Calculated properties

CH$_3$CHCHC* → CH$_3$CCHC* + H* on Rh(100) was studied in harmonic transition-state theory on optB88-vdW//rev-vdW-DF2 (remark: the same calculation in rev-vdW-DF2 missed its lab check on barriers), where its log10 of the forward rate coefficient in s⁻¹ at 200 °C equals 5.6, its log10 of the forward rate coefficient in s⁻¹ at 300 °C equals 6.9, its log10 of the forward rate coefficient in s⁻¹ at 400 °C equals 7.7 and its log10 of the backward rate constant in site⁻¹ s⁻¹ at 300 °C and unit coverages equals 7.0.
the reaction Ru(cymene)(chd)* → Ru(cyclo[C(C(CH3)2)CHCHC(CH3)CHCH])(chd)* + H* on Ru(0001) precovered with 5.7 CO per nm² (1.59 nm² cell, chd: 1,3-cyclohexadiene, cymene: p-cymene) was studied in harmonic transition-state theory on rev-vdW-DF2 (remark: this method missed its lab check on clean surfaces' barriers; may be too fast, as any rise to the separated fragments isn't counted), where its log10 of the forward rate coefficient in s⁻¹ at 200 °C equals 9.9, its log10 of the forward rate coefficient in s⁻¹ at 300 °C equals 10.5 and its log10 of the forward rate coefficient in s⁻¹ at 400 °C equals 10.9.